Simulation summary

ZrTaIr₂Si₂ (P2₁/m), Al_Si defect (9-fold site), 1 in 8
functional: r2SCAN
a: 6.492 angstrom
lattice parameter b: 3.891 angstrom
length of lattice vector c: 7.334 angstrom
doped-site bond distance d_avg, averaged over the 9 nearest neighbours: 2.645 angstrom
ΔV_atom/V_atom: 0.784 %

Cs₄Re₆Se₁₃ (C2/c), Os_Re defect (site 2 of 3), 1 in 12
functional: r2SCAN
a: 10.41 angstrom
lattice parameter b: 18.29 angstrom
length of lattice vector c: 14.28 angstrom
doped-site bond distance d_avg, averaged over the 9 nearest neighbours: 2.575 angstrom
ΔV_atom/V_atom: 0.465 %

BaCaZnTe₃ (Cmcm)
functional: r2SCAN
a: 4.523 angstrom
lattice parameter b: 15.07 angstrom
length of lattice vector c: 11.86 angstrom

WMoGe2, (11-20) film, about 10 Å thick
functional: PBEsol
a: 5.484 angstrom
lattice parameter b: 7.169 angstrom
avg. NN distance r_NN: 2.517 angstrom
separation of the outermost nuclei along the surface normal: 8.719 angstrom

Ag₂Cu₅Al₅ (P3m1)
functional: r2SCAN
a: 2.780 angstrom
length of lattice vector c: 25.45 angstrom

Sn₆GeSi₅ (Pm)
functional: r2SCAN
a: 7.386 angstrom
lattice parameter b: 4.255 angstrom
length of lattice vector c: 10.45 angstrom

Rh₂NiGa₃ (P4/mmm), Al_Ga defect (14-fold site), 1 in 12
functional: r2SCAN
a: 3.001 angstrom
length of lattice vector c: 8.652 angstrom
doped-site bond distance d_avg, averaged over the 14 nearest neighbours: 2.714 angstrom
ΔV_atom/V_atom: -0.188 %

AlB₄P₃As₂ (R3m)
functional: HSE06
a: 3.384 angstrom
length of lattice vector c: 42.35 angstrom

Co₅Ni₂Ga (Amm2)
functional: r2SCAN
a: 4.061 angstrom
lattice parameter b: 4.921 angstrom
length of lattice vector c: 8.791 angstrom

Sc₂CuSi₃ (Fmmm), Pt_Cu defect, 1 in 6
functional: r2SCAN
a: 7.488 angstrom
lattice parameter b: 7.829 angstrom
length of lattice vector c: 13.59 angstrom
doped-site bond distance d_avg, averaged over the 3 nearest neighbours: 2.282 angstrom
ΔV_atom/V_atom: 1.094 %

4H-Ag (P6₃/mmc), As_Ag defect (site 2 of 2), 1 in 36
functional: r2SCAN
a: 2.912 angstrom
length of lattice vector c: 9.451 angstrom
doped-site bond distance d_avg, averaged over the 12 nearest neighbours: 2.919 angstrom
ΔV_atom/V_atom: 0.201 %

Al5PAs4 (Imm2)
functional: PBEsol
a: 3.990 angstrom
lattice parameter b: 19.94 angstrom
length of lattice vector c: 5.633 angstrom
theoretical density: 3.451 g/cc
avg. NN distance r_NN: 2.424 angstrom
mean interatomic distance between arsenic and its 4 nearest neighbouring atoms: 2.455 angstrom

La₂RuSi (R3m)
functional: r2SCAN
a: 4.215 angstrom
length of lattice vector c: 23.34 angstrom

Pb₈Sn₂S₅Se₅ (P-1)
functional: PBEsol
a: 4.212 angstrom
lattice parameter b: 7.298 angstrom
length of lattice vector c: 17.41 angstrom

Hf₂SnSe₄Te₂ (P3m1), Zr_Hf defect (next to 3 Se and 3 Te), 1 in 8
functional: r2SCAN+D3(BJ)
a: 3.853 angstrom
length of lattice vector c: 19.35 angstrom
doped-site bond distance d_avg, averaged over the 6 nearest neighbours: 2.794 angstrom
ΔV_atom/V_atom: 0.091 %

CsCo₃O₆ (C2/m)
functional: r2SCAN
a: 4.836 angstrom
lattice parameter b: 8.374 angstrom
length of lattice vector c: 7.219 angstrom

In₇Al (Fm-3m), Mg_In defect (next to 12 In), 1 in 28
functional: r2SCAN
a: 9.261 angstrom
doped-site bond distance d_avg, averaged over the 12 nearest neighbours: 3.228 angstrom
ΔV_atom/V_atom: -1.274 %

IrNi₂ (I4/mmm)
functional: r2SCAN
a: 2.630 angstrom
length of lattice vector c: 10.24 angstrom
theoretical density: 14.51 g/cc
avg. NN distance r_NN: 2.498 angstrom
shortest nearest-neighbor distance: 2.471 angstrom

Si2GeSn (P3m1), Mg substituting for Sn (next to 3 Ge and 1 Si), 1 in 12
functional: r2SCAN
a: 4.061 angstrom
length of lattice vector c: 20.25 angstrom
doped-site bond distance d_avg, averaged over the 4 nearest neighbours: 2.577 angstrom
ΔV_atom/V_atom: -0.463 %

Pd2Ge (I4/mmm), Bi substituting for Ge, 1 in 8
functional: r2SCAN
a: 4.016 angstrom
length of lattice vector c: 6.336 angstrom
doped-site bond distance d_avg, averaged over the 8 nearest neighbours: 2.725 angstrom
ΔV_atom/V_atom: 3.618 %

KIn₂ClBr₂ (I4/mmm)
functional: r2SCAN
a: 4.618 angstrom
length of lattice vector c: 19.68 angstrom

ZrMo3S8 (Imm2), Cl substituting for S (site 2 of 4), 1 in 16
functional: r2SCAN+D3(BJ)
a: 3.246 angstrom
lattice parameter b: 24.57 angstrom
length of lattice vector c: 5.678 angstrom
doped-site bond distance d_avg, averaged over the 3 nearest neighbours: 2.546 angstrom
ΔV_atom/V_atom: 0.272 %

monoclinic wolframite ScNbO₄, Er_Sc defect, 1 in 4
functional: PBEsol
a: 4.867 angstrom
lattice parameter b: 5.659 angstrom
length of lattice vector c: 5.115 angstrom
doped-site bond distance d_avg, averaged over the 6 nearest neighbours: 2.223 angstrom
ΔV_atom/V_atom: 1.957 %

1T-PtS₂
functional: r2SCAN+D3(BJ)
a: 3.547 angstrom
experimental value: a = 3.537 Å (CdI2 type)

SiO₂ (P6₃22), Cr_Si defect, 1 in 12
functional: HSE06
a: 5.094 angstrom
length of lattice vector c: 8.626 angstrom
doped-site bond distance d_avg, averaged over the 4 nearest neighbours: 1.742 angstrom
ΔV_atom/V_atom: 1.438 %

Ir₂Al₈Ge (C2/m), Sn_Al defect (15-fold site), 6.25% Sn
functional: r2SCAN
a: 6.972 angstrom
lattice parameter b: 14.48 angstrom
length of lattice vector c: 4.727 angstrom
doped-site bond distance d_avg, averaged over the 15 nearest neighbours: 3.082 angstrom
ΔV_atom/V_atom: 2.367 %

delta′-SrSiO₃, B_Si defect (site 1 of 2), 1 in 8
functional: HSE06
a: 7.477 angstrom
lattice parameter b: 6.041 angstrom
length of lattice vector c: 13.49 angstrom
doped-site bond distance d_avg, averaged over the 4 nearest neighbours: 1.473 angstrom
ΔV_atom/V_atom: -1.697 %

Cd₃ZnSn₂O₈ (Imm2)
functional: r2SCAN
a: 6.314 angstrom
lattice parameter b: 6.429 angstrom
length of lattice vector c: 9.268 angstrom

Pd₂Cu₃Ga₈ (Cmmm), Zn_Ga defect (next to 4 Cu, 4 Ga and 2 Pd), 1 in 16
functional: r2SCAN
remark: doubtful: the k-mesh, or the interpolation on it, may be too coarse
a: 8.298 angstrom
lattice parameter b: 11.73 angstrom
length of lattice vector c: 4.180 angstrom
doped-site bond distance d_avg, averaged over the 10 nearest neighbours: 2.716 angstrom

TaNb₃Ru₄ (P4/mmm)
functional: r2SCAN
a: 3.048 angstrom
length of lattice vector c: 13.65 angstrom
theoretical density: 11.31 g/cc
avg. NN distance r_NN: 2.710 angstrom
shortest nearest-neighbor distance: 2.668 angstrom

HfPtSi (Pnma), Fe substituting for Si, 1 in 8
functional: r2SCAN
a: 6.556 angstrom
lattice parameter b: 3.896 angstrom
length of lattice vector c: 7.543 angstrom
doped-site bond distance d_avg, averaged over the 9 nearest neighbours: 2.649 angstrom
ΔV_atom/V_atom: 0.354 %

Sr₂MgPoO₆ (C2/m)
functional: r2SCAN
a: 9.916 angstrom
lattice parameter b: 5.716 angstrom
length of lattice vector c: 5.775 angstrom